Formula; Space group; System; Theory; Remark; log10 of the diffusion coefficient in m²/s at 100 °C; log10 of the diffusion coefficient in m²/s at 400 °C; log10 of the diffusion coefficient in m²/s at 800 °C; Diffusion Ea (local Arrhenius slope, 400 °C) [eV]; log₁₀[D₀/(m² s⁻¹)] at 400 °C
niobium disilicide; P6₂22, No. 180; interstitial O (Oᵢ) diffusion, [001] direction, where diffusivity is lowest; r2SCAN + harmonic transition-state theory; "not checked against measurements; reaching this path from the most stable site may cost more"; -18.1; -12.9; -10.5; 0.86; -6.5
dinickel silicide; Pnma, No. 62; interstitial He (Heᵢ) diffusion, along [010], the fastest diffusion direction; RPBE + harmonic transition-state theory on rescaled r2SCAN geometries and vibrations; "not checked against measurements; an unconverged hop may be higher; most of the impurity would be trapped at vacancies, so a measured diffusivity would be lower"; -10.8; -8.6; -7.6; 0.37; -5.8
molybdenum mononitride; Pnma, No. 62; interstitial Br (Brᵢ) diffusion, in its stable configuration Br displaces N and occupies its site, along [010], where diffusion is fastest; r2SCAN+rVV10 + harmonic transition-state theory on rescaled r2SCAN geometries and vibrations; "not checked against measurements; the small cell strains the interstitial, raising its energy; the small cell strains the saddle, raising its energy; the barrier along one axis is at rougher settings; one hop wasn't confirmed by a DFT saddle, so a barrier may be higher; a lower path may have been missed; most of the impurity would be trapped at vacancies, so a measured diffusivity would be lower"; -73.1; -43.7; -30.1; 4.88; -7.2
vanadium aluminum carbide; P6₃/mmc, No. 194; interstitial Cl (Clᵢ) diffusion, [001] direction, where diffusivity is lowest; PBEsol + harmonic transition-state theory on rescaled r2SCAN geometries and vibrations; "not checked against measurements; one saddle of the network is mostly a move of host atoms, with an assumed prefactor; most of the impurity would be trapped at vacancies, so a measured diffusivity would be lower"; -67.6; -39.9; -27.1; 4.60; -5.4
pentatitanium trisilicide; P6₃/mcm, No. 193; interstitial B (Bᵢ) diffusion, along [001], the fastest diffusion direction; RPBE + harmonic transition-state theory on rescaled r2SCAN geometries and vibrations; not checked against measurements; -42.4; -26.0; -18.3; 2.73; -5.5
TaB2; P6/mmm; Cl migration by the interstitial mechanism, in the slowest direction, nearly isotropic; RPBE + harmonic transition-state theory on rescaled r2SCAN geometries and vibrations; "not checked against measurements; the real crystal is probably full of vacancies, unlike this ideal one; the small cell strains the interstitial, raising its energy; the small cell strains the saddle, raising its energy; most of the impurity would be trapped at vacancies, so a measured diffusivity would be lower"; -19.6; -13.6; -10.8; 0.99; -6.2
Co; P63/mmc; P migration by the interstitial mechanism, ferromagnetic, in the slowest direction, along [001]; RPBE + harmonic transition-state theory; "not checked against measurements; most of the impurity would be trapped at vacancies, so a measured diffusivity would be lower"; -16.2; -12.0; -10.0; 0.71; -6.6
Nb4N3; I4/mmm; B migration by the interstitial mechanism, on the way B takes a site of N and pushes that atom out, in the fastest direction, within the (001) plane; r2SCAN + harmonic transition-state theory; "not checked against measurements; a lower path may have been missed"; -64.8; -38.2; -25.9; 4.42; -5.1